Task: estimate the r2SCAN+SOC result for a Si_As center in La4SnAsS2 (P2/m) (1 of 4 replaced) (remark: doubtful: it includes the strain energy of another functional's geometry).
Answer: energy of substitution 2.26 eV

Q: What does r2SCAN-L give for a Mn_Nb center in HfNb2Mo3 (P4/mmm) (1 of 8 replaced)?
A: The energy of substitution is 0.73 eV.

Q: What does r²SCAN give for H substituting for N in pyrite-type PdN2 (Pa-3) (1 in 32) (remark: doubtful)?
A: The energy of substitution is 0.78 eV.

Task: estimate the MS0 result for a Cl_O center in Ca6Mg2O (Fm-3m) (1 of 4 replaced) (remark: doubtful: it includes the strain energy of another functional's geometry).
Answer: energy of substitution 2.85 eV

Q: What does r2SCAN+SOC give for In substituting for Ga (site 3 of 7) in Ga7P4As2Sb (R3m) (1 in 21) (remark: doubtful: it includes the strain energy of another functional's geometry)?
A: The energy of substitution is 0.30 eV.

Task: estimate the HSE result for a substitutional vanadium impurity at the tin site in Au5Sn (R32) (1 of 4 replaced) (remark: doubtful: it includes the strain energy of another functional's geometry).
Answer: energy of substitution -0.34 eV

Q: What does LDA give for Pt substituting for Cu in Cu2ZnGeTe4 (I-42m) (1 in 10) (remark: doubtful: it includes the strain energy of another functional's geometry)?
A: The energy of substitution is 0.62 eV.

Task: estimate the r2SCAN+D3(BJ)-ATM result for a Te_I center in H6AlO4I (C2/c) (1 of 4 replaced) (remark: doubtful: it includes the strain energy of another functional's geometry).
Answer: energy of substitution 2.59 eV

Q: What does r²SCAN give for an Au_Ru center (14-fold site) in CaNb2Ru3 (P4/mmm) (1 of 12 replaced)?
A: The energy of substitution is 1.19 eV.

Q: What does GGA-PBEsol give for a Zn_Ag center in AgCuCdGeSe4 (I-4) (1 of 4 replaced)?
A: The energy of substitution is -0.37 eV.

Q: What does MACE-MPA-0+D3(BJ) (machine-learned potential) give for a P_S center (next to 4 Hg) in ordered Hg0.75Zn0.25S0.5Se0.5 (Pmm2) (1 of 8 replaced)?
A: The energy of substitution is 1.10 eV.

Task: estimate the MACE-MPA-0 (machine-learned potential) result for Sn substituting for Ge in Pt7AlGe2 (I4/mmm) (1 in 6).
Answer: energy of substitution 0.39 eV

Q: What does r²SCAN give for Pt substituting for Pd in Nb2MnPd (P4/mmm) (1 in 8)?
A: The energy of substitution is -0.70 eV.

Task: estimate the MACE-MPA-0 (machine-learned potential) result for a Li_Mg center (site 2 of 2) in Mg2ZnSn5O8 (Pmm2) (1 of 4 replaced) (remark: doubtful: it includes the strain energy of another functional's geometry).
Answer: energy of substitution 0.77 eV

Q: What does GGA-PBEsol give for a Sn_V center in TaVO5 (Pnma) (1 of 4 replaced)?
A: The energy of substitution is 6.06 eV.

Q: What does GGA-PBEsol give for a Co_Ni center in LaRhNiP2 (Cmme) (1 of 6 replaced)?
A: The energy of substitution is -0.17 eV.

Task: estimate the r²SCAN result for Mg substituting for Ga (site 2 of 2) in Sc3In3Ga2N8 (P2/m) (1 in 4).
Answer: energy of substitution -0.82 eV

Q: What does r2SCAN+rVV10 give for a Ge_N center (next to 3 Zr) in Zr3Si3N8 (R3) (1 of 16 replaced) (remark: doubtful: it includes the strain energy of another functional's geometry)?
A: The energy of substitution is 7.13 eV.

Task: estimate the MS-B86bl result for Pb substituting for In in InAl2As3 (Cc) (1 in 8) (remark: doubtful: it includes the strain energy of another functional's geometry).
Answer: energy of substitution 1.31 eV

Q: What does PET-OMat-S (machine-learned potential) give for Sb substituting for P in BaSiP2O8 (C2/m) (1 in 8) (remark: doubtful: the cell isn't fully relaxed)?
A: The energy of substitution is 5.42 eV.

Task: estimate the PBEsol+D3(BJ) result for a C_O center (site 4 of 4) in andalusite (Al2SiO5) (1 of 20 replaced) (remark: doubtful: it includes the strain energy of another functional's geometry).
Answer: energy of substitution 9.16 eV

Task: estimate the LDA result for a Se_Zn center in chalcopyrite ZnSnAs2 (1 of 10 replaced) (remark: doubtful: it includes the strain energy of another functional's geometry).
Answer: energy of substitution 2.15 eV

Task: estimate the TM result for Pd substituting for Cd in zinc-blende CdTe (F-43m) (1 in 16) (remark: doubtful: it includes the strain energy of another functional's geometry).
Answer: energy of substitution 1.62 eV

Q: What does r²SCAN give for a Ga_Si center in ordered CaGe0.5Si0.5N2 (I-4) (1 of 4 replaced)?
A: The energy of substitution is 3.99 eV.